Computed values

When vacancy-assisted Sb migration in TiTaN₂ (I4₁/amd, No. 141) (alloy with ordered site occupancy, diffusing atom at a N lattice site, forming a pair with a missing N atom) is calculated with RPBE on r2SCAN geometries (remark: not checked against measurements; activation energies built on it missed their lab check), the Em (3D) is 2.50 eV and the maximum saddle-point energy of the dopant-moving jumps, with the lowest dopant–vacancy pair as zero is 1.46 eV.
When diffusion of the pair of substitutional S and a vacancy on Si sites along the (011) twin boundary in MnP-type NiSi is calculated with RPBE (remark: not checked against measurements), the Em along [100] is 1.33 eV, the Em along [011̄] is 1.33 eV, the minimum migration barrier over directions, relative to the bulk value is -0.04 eV and the migration barrier in the easiest direction minus the bulk's, plus the segregation energy is -0.28 eV.
We ran r2SCAN on Sb interstitial migration in tantalum monocarbide (TaC) (Fm3̄m, No. 225) (remark: not checked against measurements) and found that its Em (3D) is 4.29 eV, its solution energy at the highest saddle point, relative to bulk Sb is 17.65 eV, its E_int − E_min, with E_int for the true interstitial and E_min for the lowest-energy form, on a host site is 3.17 eV and its Em for the direct interstitial mechanism, solute never residing on a host site is 1.23 eV.
We ran r2SCAN on vacancy-assisted Sb migration in tungsten (W) (Im3̄m, No. 229) (W-site substitutional–vacancy pair, vacancy also on the W site) (remark: not checked against measurements) and found that its Em (3D) is 2.55 eV, its maximum saddle-point energy of the dopant-moving jumps, with the lowest dopant–vacancy pair as zero is 0.55 eV and its vacancy–solute binding energy, positive for attraction is 1.07 eV.
We ran r2SCAN on Mg interstitial migration in iridium monosilicide (IrSi) (Pnma, No. 62) (c > a > b) (remark: not checked against measurements) and found that its Em along [010] is 1.25 eV, its Em in the (100) plane is 1.75 eV, its Em (3D) is 2.18 eV, its solution energy at the highest saddle point, relative to bulk Mg is 2.84 eV, its E_int − E_min, with E_int for the true interstitial and E_min for the lowest-energy form, on a host site is 0.85 eV and its Em for the direct interstitial mechanism, solute never residing on a host site is 0.90 eV.
We ran RPBE on diffusion of the interstitial N along the coincidence interface of NiAl(110) with N-terminated wurtzite AlN(000-1) (matched at 8:11 surface cells, rotated by 12.4°, AlN strained by 3.7% and -2.7%) (remark: the same calculation in r2SCAN missed its lab check; an idealized interface) and found that its Em along [001] is 1.78 eV, its Em along [11̄0] is 1.78 eV, its minimum migration barrier over directions, relative to the bulk value is 1.38 eV and its migration barrier in the easiest direction minus the bulk's, plus the segregation energy is -0.66 eV.
When in-plane diffusion of the Al interstitial within the (112̄2) twin boundary in WC-type TaN is calculated with PBEsol (remark: not checked against measurements; some host atoms leave their sites in the lowest form), the Em along [11̄00] is 2.52 eV, the Em along [112̄3̄] is 0.67 eV, the minimum migration barrier over directions, relative to the bulk value is -2.00 eV and the migration barrier in the easiest direction minus the bulk's, plus the segregation energy is -11.30 eV.
We ran optB86b-vdW on r2SCAN geometries on Ir migration by the vacancy mechanism in TaSi2 (P6222) (on Si's site, paired with a vacancy of Si) (remark: not checked against measurements; activation energies built on it missed their lab check) and found that its Em along [001] is 0.93 eV, its upper bound on the barrier to 3D long-range migration, Em is 1.12 eV and its maximum saddle-point energy of the dopant-moving jumps, with the lowest dopant–vacancy pair as zero is 0.93 eV.
We ran PBEsol on diffusion of the interstitial N along the coincidence interface of tetragonal WSi2(110) with Ti-terminated TiN(111) (commensurate 4:9 interface supercell, rotated 0.2°, TiN strained 1.2%/0.4%) (remark: the same calculation in r2SCAN missed its lab check; an idealized interface) and found that its Em along [1̄11] is 2.05 eV, its Em in the plane, perpendicular to [1̄11] is 2.05 eV, its minimum migration barrier over directions, relative to the bulk value is 1.20 eV and its migration barrier in the easiest direction minus the bulk's, plus the segregation energy is -2.36 eV.
When Sb migration by the vacancy mechanism in Ta2N (P-31m) (on Ta's site, paired with a vacancy of Ta) is calculated with optB86b-vdW on r2SCAN geometries (remark: not checked against measurements; activation energies built on it missed their lab check), the Em in the (001) plane is 4.20 eV, the upper bound on the barrier to 3D long-range migration, Em is 4.38 eV and the maximum saddle-point energy of the dopant-moving jumps, with the lowest dopant–vacancy pair as zero is 3.98 eV.
We ran PBEsol on Si migration by the interstitial mechanism in rhombohedral LaAlO3 (R-3c) (path: the lowest for long-range travel, charge +4) (remark: depends on the cell's size; not checked against measurements) and found that its migration energy is 1.12 eV.
We ran r2SCAN on diffusion of the pair of substitutional Sb and a vacancy on Si sites along the coherent interface of C54 TiSi2(001) with O-terminated α-quartz SiO2(0001) (interface built from 1 and 1 surface cells respectively, rotated 0.1° relative to each other, SiO₂ strain components -2.9% and -3.4%, shortest cell edge a and longest c) (remark: this method missed its lab check; an idealized interface) and found that its Em along [110] is 2.11 eV, its Em in the plane, perpendicular to [110] is 2.11 eV, its minimum migration barrier over directions, relative to the bulk value is 1.22 eV and its migration barrier in the easiest direction minus the bulk's, plus the segregation energy is -1.49 eV.
We ran r2SCAN on vacancy-assisted Mg migration in Ti₂CN (I4₁/amd, No. 141) (alloy with ordered site occupancy, diffusing atom at a Ti lattice site, forming a pair with a missing Ti atom) (remark: not checked against measurements; activation energies built on it missed their lab check) and found that its Em (3D) is 4.34 eV and its maximum saddle-point energy of the dopant-moving jumps, with the lowest dopant–vacancy pair as zero is 3.44 eV.
We ran RPBE on r2SCAN geometries on vacancy-assisted Cr migration in vanadium mononitride (VN) (P6̄m2, No. 187) (V-site substitutional–vacancy pair, vacancy also on the V site) (remark: not checked against measurements; activation energies built on it missed their lab check) and found that its Em in the (001) plane is 2.60 eV, its upper bound on the barrier to 3D long-range migration, Em is 2.66 eV and its maximum saddle-point energy of the dopant-moving jumps, with the lowest dopant–vacancy pair as zero is 2.66 eV.
We ran optB86b-vdW on r2SCAN geometries on Cd interstitial migration in niobium(IV) carbide (NbC) (Fm3̄m, No. 225) (remark: not checked against measurements) and found that its Em (3D) is 3.59 eV, its solution energy at the highest saddle point, relative to bulk Cd is 13.52 eV, its E_int − E_min, with E_int for the true interstitial and E_min for the lowest-energy form, on a host site is 1.91 eV and its Em for the direct interstitial mechanism, solute never residing on a host site is 1.68 eV.
We ran r2SCAN on vacancy-assisted Na migration in trinickel silicide (Ni₃Si) (Pm3̄m, No. 221) (Ni-site substitutional–vacancy pair, vacancy also on the Ni site) (remark: not checked against measurements; an upper bound; activation energies built on it missed their lab check) and found that its Em (3D) is 1.39 eV and its maximum saddle-point energy of the dopant-moving jumps, with the lowest dopant–vacancy pair as zero is 1.36 eV.